DFT results

We ran r2SCAN on the (110) face of In3 S2 Se2 (#12) (film 7.4 angstroms in thickness) and found that its surface energy is 0.5 J/m2.